Computed values

Calculations on the neutral arsenic vacancy (site 2 of 4) in monoclinic In3Al3As4Sb2 (Cm, #8) (36-atom cell) with vdW-DF-cx yield a calculated gap between filled and empty levels of 0.000 eV.
Calculations on Ir substituting for Mg in antifluorite Mg2Ge (Fm-3m) (1 in 32) with optB88-vdW (remark: doubtful: the moment doesn't fit the electron count, so bands are partly filled on this k-mesh) yield a calculated gap between filled and empty levels of 0.000 eV.